Simulation summary

compound, symmetry, case, theory, remark, result
ordered Sn₀.₇₅Si₀.₂₅O₂, "P2, No. 3", "+3% uniaxial deformation along [100], cell otherwise fixed", PBEsol, -, mean distance to the nearest neighbour 1.917 Å; shortest distance from O to its first shell of neighbours 1.806 Å; longest distance from O to its first shell of neighbours 2.107 Å
CsCu₄Se₃, "P4/mmm, No. 123", with the lattice vectors of CsAu₄Se₃, LDA, -, mean distance to the nearest neighbour 2.631 Å; mean distance from the Cu site to its 8 nearest neighbours 2.712 Å
AuGaNBr, "R3m, No. 160", with the lattice vectors of AuGaNCl, r2SCAN, -, mean distance to the nearest neighbour 2.363 Å; mean distance from the Br site to its 6 nearest neighbours 2.875 Å
Ga₂Al₂N₃As, "P3m1, No. 156", +1.2% shear deformation between [0001] and [11̄00], PBE, -, mean distance to the nearest neighbour 1.992 Å; shortest distance from Ga to its first shell of neighbours 1.985 Å; longest distance from Ga to its first shell of neighbours 2.029 Å
NbSe₂ (niobium diselenide), -, "nanosheet, ε_biax = -1.5% in plane", PBE, -, mean distance to the nearest neighbour 2.603 Å; height between the outermost atoms 3.391 Å; shortest distance from Nb to its first shell of neighbours 2.603 Å; longest distance from Nb to its first shell of neighbours 2.603 Å
AlP (aluminum phosphide), "P6₃mc, No. 186", with the lattice vectors of AlAs, PBEsol, -, mean distance to the nearest neighbour 2.456 Å; mean distance from the P site to its 4 nearest neighbours 2.459 Å
Nb3S5Se, -, sheet, PBEsol, -, mean distance to the nearest neighbour 2.466 Å; height between the outermost atoms 3.288 Å; lattice constant a 3.319 Å; lattice constant b 17.26 Å; mean distance from the Nb site to its 6 nearest neighbours 2.481 Å
Hg2SSe, R3m, on the lattice of Cd2SSe, PBEsol, -, mean distance to the nearest neighbour 2.552 Å; mean distance from the Hg site to its 4 nearest neighbours 2.583 Å
MgCdW₂O₈, "P2, No. 3", "+3.6% uniaxial deformation along [001], cell otherwise fixed", r2SCAN, doubtful, mean distance to the nearest neighbour 1.910 Å; shortest distance from Mg to its first shell of neighbours 2.138 Å; longest distance from Mg to its first shell of neighbours 2.221 Å
Ba₃B₂As₄, "P2₁2₁2₁, No. 19", "biaxially strained by +2% in the (010) plane, cell otherwise fixed", PBEsol, -, mean distance to the nearest neighbour 2.313 Å; shortest distance from As to its first shell of neighbours 1.864 Å; longest distance from As to its first shell of neighbours 1.876 Å
GaAlPSb, "I2₁2₁2₁, No. 24", +1.8% shear deformation between [100] and [001], PBE, -, mean distance to the nearest neighbour 2.486 Å; shortest distance from P to its first shell of neighbours 2.431 Å; longest distance from P to its first shell of neighbours 2.467 Å
HfGeTi2O8, Pmm2, +1.5% shear strain between [010] and [001], PBE+D3(BJ), -, mean distance to the nearest neighbour 1.898 Å; shortest distance from Hf to its first shell of neighbours 1.927 Å; longest distance from Hf to its first shell of neighbours 2.028 Å
Ta₂Sn, "P6₃/mmc, No. 194", with the lattice vectors of Ta₂Ga, PBE, -, mean distance to the nearest neighbour 2.701 Å; mean distance from the Sn site to its 11 nearest neighbours 2.871 Å
Na₃AgO, "Pm3̄m, No. 221", "biaxially strained by -2.4% in the (001) plane, cell otherwise fixed", PBEsol, -, mean distance to the nearest neighbour 2.443 Å; shortest distance from O to its first shell of neighbours 2.246 Å; longest distance from O to its first shell of neighbours 2.302 Å
Ge₂Sb₂Te₅ (GST), "Cm, No. 8", "+3% uniaxial deformation along [001], cell otherwise fixed", PBE, -, mean distance to the nearest neighbour 2.849 Å; shortest distance from Ge to its first shell of neighbours 2.733 Å; longest distance from Ge to its first shell of neighbours 3.520 Å
ordered Hf₀.₅Zr₀.₅C, "R3̄m, No. 166", "-3.6% uniaxial deformation along [11̄00], cell otherwise fixed", PBE, -, mean distance to the nearest neighbour 2.278 Å; shortest distance from Zr to its first shell of neighbours 2.295 Å; longest distance from Zr to its first shell of neighbours 2.337 Å
AuBi₄, "Ccce, No. 68", with the lattice vectors of AuSn₄, PBE, -, mean distance to the nearest neighbour 2.936 Å; mean distance from the Bi site to its 4 nearest neighbours 3.005 Å
CoFe₂, "Cmmm, No. 65", with the lattice vectors of CoAl₂, LDA, -, mean distance to the nearest neighbour 2.505 Å; mean distance from the Fe site to its first shell of neighbours 2.655 Å
CrTe₂ (chromium ditelluride), -, "nanosheet, uniaxial strain of +1% in the sheet plane, transverse to the shortest primitive vector", PBEsol, -, mean distance to the nearest neighbour 2.669 Å; height between the outermost atoms 3.297 Å; shortest distance from Cr to its first shell of neighbours 2.669 Å; longest distance from Cr to its first shell of neighbours 2.676 Å; transverse strain in the plane -0.501 %
Sn5GeSi4, R3m, "+2% biaxial strain in the (11-20) plane, other dimensions held", PBEsol, -, mean distance to the nearest neighbour 2.584 Å; shortest distance from Ge to its first shell of neighbours 2.448 Å; longest distance from Ge to its first shell of neighbours 2.568 Å
Hf₂Li, "I4/mmm, No. 139", with the lattice vectors of Hf₂Ag, PBEsol, -, mean distance to the nearest neighbour 2.979 Å; mean distance from the Li site to its 12 nearest neighbours 3.053 Å
TiWO₅, "I4mm, No. 107", under 3 GPa, LDA, doubtful, mean distance to the nearest neighbour 1.830 Å
Heusler LuCu₂In, "Fm3̄m, No. 225", +2.25% shear deformation between [110] and [001], PBEsol, -, mean distance to the nearest neighbour 2.755 Å; shortest distance from In to its first shell of neighbours 2.749 Å; longest distance from In to its first shell of neighbours 2.835 Å
CaMgNb2P4, P4/mmm, on the lattice of CaMgTi2P4, PBE, -, mean distance to the nearest neighbour 2.610 Å; mean distance from the Nb site to its 6 nearest neighbours 2.622 Å
ordered W₀.₂₅Mo₀.₇₅Te₂, "Pmm2, No. 25", "+2% uniaxial deformation along [001], cell otherwise fixed", rev-vdW-DF2, -, mean distance to the nearest neighbour 2.736 Å; shortest distance from Te to its first shell of neighbours 2.735 Å; longest distance from Te to its first shell of neighbours 2.750 Å
ScNbO₄ (scandium niobate), "Cmmm, No. 65", +1.2% shear deformation between [100] and [001], r2SCAN, -, mean distance to the nearest neighbour 1.996 Å; shortest distance from Nb to its first shell of neighbours 1.952 Å; longest distance from Nb to its first shell of neighbours 2.021 Å
PbHg₂Zn₂S₅, "Imm2, No. 44", with the lattice vectors of CdHg₂Zn₂S₅, r2SCAN, -, mean distance to the nearest neighbour 2.397 Å; mean distance from the Pb site to its 4 nearest neighbours 2.756 Å
ordered InP₀.₈₇₅As₀.₁₂₅, "R3, No. 146", "-3.6% uniaxial deformation along [0001], cell otherwise fixed", r2SCAN, -, mean distance to the nearest neighbour 2.526 Å; shortest distance from As to its first shell of neighbours 2.580 Å; longest distance from As to its first shell of neighbours 2.653 Å
Pb₂NbRuO₆, "P4/mmm, No. 123", "biaxially strained by -2.25% in the (001) plane, cell otherwise fixed", PBE, -, mean distance to the nearest neighbour 2.120 Å; shortest distance from Ru to its first shell of neighbours 1.981 Å; longest distance from Ru to its first shell of neighbours 2.032 Å
ScAl₂N₃, "P6₃mc, No. 186", +3.38% shear deformation between [11̄00] and [112̄0], PBEsol, -, mean distance to the nearest neighbour 1.919 Å; shortest distance from Sc to its first shell of neighbours 1.999 Å; longest distance from Sc to its first shell of neighbours 2.143 Å
Ga3Al3PAs5, P3m1, on the lattice of In3Al3PAs5, PBE, -, mean distance to the nearest neighbour 2.546 Å; mean distance from the Ga site to its 4 nearest neighbours 2.569 Å
TaMo₃S₈, "Imm2, No. 44", "biaxially strained by +4.5% in the (010) plane, cell otherwise fixed", r²SCAN+D3(BJ), -, mean distance to the nearest neighbour 2.449 Å; shortest distance from Mo to its first shell of neighbours 2.443 Å; longest distance from Mo to its first shell of neighbours 2.451 Å